DFT results

At the r2SCAN level, YNi2Ge [Pnma] shows a hyperbolic bandwidth of 0.00 eV and an avg. Im ε_inter for λ from 800 to 2500 nm of 34.

According to r2SCAN+rVV10, K2LiEuI6 [#225] has a magnitude of the Eu spin magnetic moment with spin-orbit coupling of 6.44 μB and a total spin magnetic moment with spin-orbit coupling of 6.15 μB per formula unit.

At the r2SCAN+U level, Li2PbUBr8 [#2] shows an E_hull of 27 meV/atom and a density of 4.54 g/cm3.

According to r2SCAN+U, Ra2CuO3 [#71] has a max. atomic-sphere spin moment m_s of 0.48 μB.

According to r2SCAN, CsLiSi2O5 [#4] has a m_h* along b of 13 m0, a hole mass 7° off the bc-plane normal of 20 m0 and an effective hole mass along a direction tilted 7° from the c axis of 33 m0.

According to r2SCAN+rVV10, Na3ErCl6 [P21/c] has an effective mass of holes at 5° to the ab-plane normal of 1.9 m0, a hole mass 5° off the a-axis of 8.0 m0 and a m_h* along b of 10 m0.

At the r2SCAN level, MgAg5 [#12] shows a DOS at the Fermi level of 0.27 per eV per atom.

According to r2SCAN, HfZr2N4 [#63] has a hydrostatic pressure coefficient of the energy gap of -10.8 meV/GPa, a theoretical band gap volume deformation potential of 2.55 eV, a theoretical derivative of the smallest direct gap with respect to ln V of 2.95 eV and a bulk modulus under hydrostatic loading of 236 GPa.

At the r2SCAN level, La3Os2O10 [C2/m] shows a max. atomic-sphere spin moment m_s of 0.67 μB.

At the r2SCAN level, ScHf3N [#31] shows an average QTAIM charge of Sc of 1.34 e, an average QTAIM charge of Hf of 0.23 e and an average QTAIM charge of N of -2.03 e.

At the r2SCAN+rVV10 level, C2H8CdN4O8Re2S2 [#2] shows a S 3p PDOS per atom integrated over occupied states of 4.5 and an occupied S 3p band center relative to the valence band maximum of -1.70 eV.

At the r2SCAN level, the 119Sn Mössbauer spectrum of Sc5Ga2Sn [#140] shows a tin isomer shift referenced to SnO2 or CaSnO3 of 1.69 mm/s, a tin quadrupole splitting Δ of -0.16 mm/s, a principal component of the electric field gradient at the tin site of 1.93 ×10²¹ V/m² and an EFG asymmetry parameter η at the Sn site of 0.00.

At the r2SCAN level, Ca3AgGe3 [#63] shows a hyperbolic bandwidth of 0.28 eV and an avg. Im ε_inter for λ from 800 to 2500 nm of 15.

According to r2SCAN+U, CsIn2NpCl6 [#146] has a V/N of 37 A^3/atom.

According to r2SCAN, Y2Cu4ZnGe3 [#115] has a shear modulus μ of 56.1 GPa, a Young's modulus of 144 GPa, a Poisson's ratio σ of 0.28, a density of 7.18 g/cm3, a bulk modulus under hydrostatic loading of 111 GPa and a universal anisotropy index A^U of 0.25.

According to r2SCAN, La(CN2)F [Cmcm] has a bulk modulus under hydrostatic loading of 104 GPa.

According to r2SCAN, Cu2C5NH4SBr [#7] has a modulus of the sulfur nuclear quadrupole coupling e²Qq/h of 28.6 MHz, a frequency of the uppermost S NQR line of 14.6 MHz, a principal component of the electric field gradient at the bromine site of 14.7 ×10²¹ V/m², an EFG asymmetry parameter η at the Br site of 0.71, a modulus of the bromine nuclear quadrupole coupling e²Qq/h of 110 MHz and a frequency of the uppermost Br NQR line of 59.5 MHz.

At the r2SCAN+U level, Cu2CoSeO6 [#15] shows a paramagnetic Curie–Weiss temperature of -107 K.

At the r2SCAN level, CeSm2YN4 [#10] shows a V/N of 16 A^3/atom.

At the r2SCAN level, clinoatacamite (Cu2(OH)3Cl) shows an electron mass in a direction 22° away from the perpendicular to the b–c plane of 18 m0, an electron effective mass along the b axis of 27 m0 and a conduction-band effective mass along the [10−1] axis of 33 m0.

According to r2SCAN+U, NaSrTiF6 [#19] has a ⟨V_Bader⟩(Na) of 8.2 Å^3, a ⟨V_Bader⟩(Sr) of 17.2 Å^3, a ⟨V_Bader⟩(Ti) of 8.1 Å^3 and a ⟨V_Bader⟩(F) of 16.4 Å^3.

At the r2SCAN level, Fe2NiPdN [#123] shows an average QTAIM charge of Fe of 0.88 e, an average QTAIM charge of Ni of 0.36 e, an average QTAIM charge of Pd of -0.66 e and an average QTAIM charge of N of -1.45 e.

At the r2SCAN level, Bi2(SO4)3 [C2/c] shows a hydrostatic pressure coefficient of the energy gap of -464 meV/GPa, a theoretical band gap volume deformation potential of 4.35 eV, a theoretical derivative of the smallest direct gap with respect to ln V of 4.35 eV and a bulk modulus under hydrostatic loading of 9.4 GPa.

At the r2SCAN level, body-centered cubic Ba shows a ⟨V_Bader⟩(Ba) of 65.0 Å^3.